r2SCAN meta-GGA run on β-antimony dioxide(001) surface, t_film = 9.1 Å (remark: doubtful: it includes the strain energy of another functional's geometry) finished: surface energy = 1.40 J/m2
HSE06@PBE run on orthorhombic MgSiN2 (Pna21), (010) surface, 13.0 Å film finished: calculated band gap = 4.24 eV; vs observed: bulk MgSiN2 (Pna21): band gap = 5.6 eV (X-ray emission and absorption)
GGA-PBEsol run on MgNi4S6 (magnesium nickel sulfide) (R-3) finished: volume = 14.2 Å³/atom
HSE06 hybrid DFT run on MgZnO2 (P3m1), (11-20) surface, 6.5 Å film finished: electron affinity = 3.06 eV
PET-OMAD-S (machine-learned potential) run on Hg2Zn3S4Se (Imm2) finished: volume = 22.1 Å³/atom
SevenNet-l3i5 (machine-learned potential) run on Ca4OS11Zr4 (P1) finished: transverse speed of sound in a polycrystal = 3.001 km/s, elastic Debye temperature = 356.8 K
PBE+D3 run on Al4AsP3 (R3m) finished: calculated widest gap near the Fermi level = 1.390 eV, calculated gap between filled and empty levels = 1.390 eV
PBE+D3 run on Al2B3P5 (Cm) (remark: doubtful: it includes the strain energy of another functional's geometry) finished: energy of formation = -0.32 eV/atom